Task: estimate the HSE06-D3//r2SCAN+rVV10 result for tricarbonyl(1,3-cyclohexadiene)ruthenium adsorbed on amorphous SiO2 with 4.1 OH per nm² (coverage 0.69 per nm², intact) (remark: the same calculation in r2SCAN+rVV10 missed its lab check; one small patch, and a learned potential made the glass; the surface is metastable, as it has a lower form).
Answer: adsorption energy (negative if bound) -1.04 eV

Task: estimate the r2SCAN+rVV10 result for Cr(CO)6/Rh(111), clean surface (coverage 1.01 per nm², intact) (remark: this method missed its lab check; at best metastable, as a reacted form is lower in r2SCAN+rVV10).
Answer: adsorption energy (negative if bound) -0.59 eV

Task: estimate the RPBE-D3//r2SCAN+rVV10 result for CF2 adsorbed on amorphous HfO2 with 6.7 OH per nm² (coverage 0.84 per nm², intact) (remark: not checked against measurements; partly dissociated, with a bond stretched by over 18%; one small patch, and a learned potential made the glass; at best metastable, as a reacted form is lower in r2SCAN+rVV10; a bond of the surface opens).
Answer: adsorption energy (negative if bound) -1.03 eV

Task: estimate the rev-vdW-DF2 result for H2O2 over Mo(110) half covered by a (2×1) O adlayer in threefold hollows (coverage 0.89 per nm², intact) (remark: not checked against measurements; at best metastable, as a reacted form is lower in r2SCAN+rVV10).
Answer: adsorption energy (negative if bound) -0.81 eV

Task: estimate the rev-vdW-DF2//r2SCAN+rVV10 result for pyridine adsorbed on β-Si3N4(0001) with 6.0 OH and 6.0 NH per nm² (coverage 0.67 per nm², intact) (remark: not checked against measurements; the surface is metastable, as it has a lower form).
Answer: adsorption energy (negative if bound) -0.76 eV

Task: estimate the r2SCAN+rVV10 result for HCl/Si(100)-p(2×2), clean surface with buckled dimers (coverage 0.85 per nm², intact) (remark: this method missed its lab check; at best metastable, as a reacted form is lower in r2SCAN+rVV10).
Answer: adsorption energy (negative if bound) -0.41 eV

Q: What does optB88-vdW//rev-vdW-DF2 give for adsorbed SiO on Ru(10-15) (remark: the same calculation in rev-vdW-DF2 missed its lab check)?
A: The adsorption energy E_ads (negative = bound) is -4.00 eV and the E_form (ref. H2O(g), SiH4(g), H2(g)) is -2.78 eV.

Task: estimate the r2SCAN+rVV10 result for ClF adsorbed on hydroxylated α-Al2O3(0001), with 15.3 bridging OH per nm² (coverage 0.73 per nm², intact) (remark: not checked against measurements).
Answer: adsorption energy (negative if bound) -0.97 eV